[DFT-r2SCAN] NaAg2HCl4 (Fmm2): shortest H–Cl bond length = 1.56 Å, shortest Ag–Cl bond length = 2.72 Å, shortest Na–Cl bond length = 2.73 Å
[DFT-r2SCAN] BaMgF6 (C2/m): shortest Mg–F bond length = 1.90 Å, distance between nearest fluorine atoms = 1.97 Å, shortest Ba–F bond length = 2.61 Å
[DFT-r2SCAN] CrPdPt3 (C2/m): shortest Cr–Pt bond length = 2.66 Å, distance between nearest platinum atoms = 2.66 Å, shortest Cr–Pd bond length = 2.71 Å
[DFT-r2SCAN] SrNi2B2 (Cmcm): distance between nearest boron atoms = 1.73 Å, shortest Ni–B bond length = 2.00 Å, shortest Sr–B bond length = 2.87 Å
[DFT-r2SCAN] KTlOsF6 (C2): shortest Os–F bond length = 1.91 Å, shortest K–F bond length = 2.59 Å, shortest Tl–F bond length = 2.70 Å
[r2SCAN+rVV10] SrPbTe2 (R-3m): shortest Pb–Te bond length = 3.27 Å, shortest Sr–Te bond length = 3.32 Å
[DFT-r2SCAN] Sr4Pd3Si (Pmm2): shortest Pd–Si bond length = 2.42 Å, distance between nearest palladium atoms = 2.75 Å, shortest Sr–Pd bond length = 3.09 Å, shortest Sr–Si bond length = 3.14 Å
[r2SCAN+rVV10] C6H7ClN2O2 (P-1): shortest H–O bond length = 1.00 Å, shortest H–N bond length = 1.02 Å, shortest C–H bond length = 1.08 Å, shortest C–O bond length = 1.22 Å, shortest C–N bond length = 1.32 Å, distance between nearest carbon atoms = 1.37 Å
[DFT-r2SCAN] MgCu6Al8 (R-3): shortest Cu–Al bond length = 2.43 Å, shortest Mg–Cu bond length = 2.57 Å
[r2SCAN+rVV10] CeAg3Cl8 (R-3m): shortest Ag–Cl bond length = 2.54 Å, shortest Ce–Cl bond length = 2.65 Å
[DFT-r2SCAN] KCuPdSe5 (P2_1/m): distance between nearest selenium atoms = 2.35 Å, shortest Cu–Se bond length = 2.36 Å, shortest Pd–Se bond length = 2.48 Å, shortest K–Se bond length = 3.34 Å
[DFT-r2SCAN] LaY2Pd4Ga2 (C2/m): shortest Pd–Ga bond length = 2.59 Å, shortest Y–Pd bond length = 2.84 Å, shortest La–Pd bond length = 3.05 Å
[DFT-r2SCAN] BaCu2Ge2O7 (Pnma): shortest Ge–O bond length = 1.74 Å, shortest Cu–O bond length = 1.91 Å, shortest Ba–O bond length = 2.69 Å
[r2SCAN+rVV10] Rb2KInBr6 (P2_1/c): shortest In–Br bond length = 2.68 Å, shortest K–Br bond length = 3.13 Å, shortest Rb–Br bond length = 3.40 Å
[r2SCAN+rVV10] Rb2Ni2USe4 (P-1): shortest Ni–Se bond length = 2.42 Å, shortest U–Se bond length = 2.82 Å, shortest Rb–Se bond length = 3.34 Å
[DFT-r2SCAN] Sr2BiAlO6 (I4/m): shortest Al–O bond length = 1.91 Å, shortest Bi–O bond length = 2.08 Å, shortest Sr–O bond length = 2.60 Å
[r2SCAN+rVV10] ScPaSe4 (C2/m): shortest Sc–Se bond length = 2.71 Å, shortest Pa–Se bond length = 2.73 Å
[DFT-r2SCAN] YBiMg2O6 (R3): shortest Mg–O bond length = 2.03 Å, shortest Bi–O bond length = 2.10 Å, shortest Y–O bond length = 2.20 Å
[DFT-r2SCAN] SrCoNi2 (R-3m): shortest Co–Ni bond length = 2.36 Å, shortest Sr–Ni bond length = 2.92 Å
[DFT-r2SCAN] K2NaTcO4 (I-4): shortest Tc–O bond length = 1.81 Å, shortest Na–O bond length = 2.29 Å, shortest K–O bond length = 2.68 Å
[DFT-r2SCAN] Mg6IrZn12 (R-3): distance between nearest zinc atoms = 2.52 Å, shortest Ir–Zn bond length = 2.60 Å, shortest Mg–Zn bond length = 2.75 Å
[DFT-r2SCAN] Ba12InSi5 (Immm): distance between nearest silicon atoms = 2.46 Å, shortest Ba–Si bond length = 3.26 Å, shortest Ba–In bond length = 3.91 Å
[DFT-r2SCAN] RaSiO2(OH)2 (P2_1/c): shortest H–O bond length = 0.96 Å, shortest Si–O bond length = 1.59 Å, shortest Ra–O bond length = 2.79 Å
[r2SCAN+rVV10] C11H16N2O4S (P2_1): shortest H–N bond length = 1.02 Å, shortest C–H bond length = 1.09 Å, shortest C–O bond length = 1.22 Å, shortest C–N bond length = 1.32 Å, shortest C–S bond length = 1.80 Å